With r2SCAN with HSE06 band edges, we obtain for Si on Ga's site in Cu3GaAl2Se6 (space group C2) (in the growth that favours it most) (remark: further charges may be stable) a formation energy with the Fermi level at midgap of 0.74 eV.